Task: estimate the DFT (PBE) result for a neutral vacant Hf site in ordered Hf0.5Zr0.5O2 (P-4m2, no. 115) (pure-element reservoirs, 24-atom supercell) (remark: doubtful: it includes the strain energy of another functional's geometry).
Answer: E_f 16.17 eV

Q: What does DFT (PBE) give for a neutral S self-interstitial in ordered HfS1.5Se0.5 (P3m1, no. 156) (pure-element reservoirs, 24-atom supercell) (remark: doubtful: it includes the strain energy of another functional's geometry)?
A: The E_f is 1.50 eV.

Q: What does LAK give for a neutral S antisite on the Mo site in NbMoS2Se2 (P3m1, no. 156) (pure-element reservoirs, 24-atom supercell) (remark: doubtful: it includes the strain energy of another functional's geometry)?
A: The E_f is 6.33 eV.

Task: estimate the DFT (PBEsol) result for a neutral vacant Mg site in ordered Mg0.75Zn0.25O (Pm-3m, no. 221) (pure-element reservoirs, 32-atom supercell).
Answer: E_f 7.57 eV

Q: What does DFT-LDA give for a neutral Lu self-interstitial in La3LuO6 (Cm, no. 8) (pure-element reservoirs, 30-atom supercell)?
A: The E_f is 3.78 eV.

Task: estimate the MACE-MPA-0 (machine-learned potential) result for a neutral vacant O site (6-fold site) in Sr2TiSnO6 (I4/m, no. 87) (pure-element reservoirs, 30-atom supercell).
Answer: E_f 4.73 eV

Task: estimate the DFT (PBEsol) result for a neutral vacant H site in PbHCl (P63/mmc, no. 194) (pure-element reservoirs, 24-atom supercell).
Answer: E_f -0.26 eV

Q: What does DFT-LDA give for a neutral vacant Ga site (site 2 of 3) in ordered Ga0.5Al0.5As (P1, no. 1) (pure-element reservoirs, 24-atom supercell) (remark: doubtful)?
A: The E_f is 3.31 eV.